crystal; case; method; remark; most-stable-site segregation energy, bulk CoSi2 same-site reference, negative when bound [eV]
P substituting for Si at the Σ9 (221)[1-10] symmetric tilt grain boundary in fluorite CoSi2; 0.79 solute atoms per nm²; PBEsol; not checked against measurements; -0.30